First-principles data

* dissociative electron ionisation of an isolated TiF2Cl molecule giving neutral TiF2, Cl⁺ and 2 outgoing electrons: CCSD(T)//ωB97X-D3(BJ) (remark: not checked against measurements) thermochemical threshold energy at 0 K 17.78 eV